{"compound": "hexagonal Mn3Sn", "system": "dilute Ga impurity", "method": "r2SCAN", "remark": "it replaces Sn; with a chemical potential of -0.16 eV for the replaced atom", "heat of solution from its element [eV]": -0.36}
{"compound": "Sr3CaHf4O12", "space_group": "Pm", "system": "Li substitutional on Sr, on the 1a site, fractional coordinates 0.48, 0, 0.51", "method": "HSE06", "transition level above valence band (+1/-1) [eV]": 0.80, "transition level below conduction band (+1/-1) [eV]": 5.11}
{"compound": "GaO (001) surface", "space_group": "P4_12_12", "system": "Ga-terminated, with O beneath", "method": "r2SCAN", "outer atoms move out from slab middle (Ga) [Å]": -0.86}
{"compound": "orthorhombic BaSiO3", "system": "F substitutional on O, 4a position (0.24, 0.61, 0.83), optimal growth conditions for forming this defect", "method": "r2SCAN with HSE06 band edges", "formation energy with Fermi level in mid gap [eV]": 0.19}
{"compound": "NiGaGe (110) surface", "space_group": "F-43m", "system": "NiGaGe-terminated, with NiGaGe beneath", "method": "r2SCAN", "work function [eV]": 4.75}
{"compound": "Cu2MgSnTe4", "space_group": "I-4", "system": "(110) surface, ending in half a plane of Te over CuMg, from the bulk band edges", "method": "r2SCAN+rVV10", "electron affinity [eV]": 5.06}
{"compound": "LaPdSnGe", "space_group": "Cmcm", "system": "(131) surface, ending in Pd over LaSn", "method": "r2SCAN", "tensile surface stress averaged over directions [N/m]": 1.3}
{"compound": "wurtzite GaN", "system": "H interstitial migration, 1+ charge state", "method": "CCSD(T) embedded in RPA+", "remark": "this method missed its lab check", "migration barrier (within the (0 0 1) plane) [eV]": 1.04}